DFT results

rev-vdW-DF2 predicts that CO2 (Pnma) (under 2 GPa pressure) has an electron effective mass of 0.90 m_e.
PBEsol+D3(BJ) gives C4H5Cl3O3 (P-1) (at 6 GPa) (remark: doubtful) an electron effective mass of 2.72 m_e.
r2SCAN+D4 gives Cs2BaF4 (I4/mmm) an electron effective mass of 0.50 m_e.
mBJ predicts that Al5Ga3N8 (C222) has an electron effective mass of 0.38 m_e.
When unstrained WO3 (P21/c) is measured, the electron mass is 0.9 m_e (298 K, approximate value). DFT (PBEsol) gives γ-WO3 ((010)-plane biaxial strain: +1.5%) an electron effective mass of 0.35 m_e.
r2SCAN+D4 gives C16H4Br4N4 (P-1) ((100)-plane biaxial strain: +2.4%) (remark: doubtful) an electron effective mass of 2.67 m_e.
AM05 predicts that NiAg2Mn2O6 (R3) has an electron effective mass of 1.28 m_e.
MS-PBEl predicts that vacancy-ordered double perovskite Rb2PtCl6 ((001)-plane biaxial strain: +1%) (remark: doubtful: the result may have an error that comes from the set-up or the analysis) has an electron effective mass of 0.80 m_e.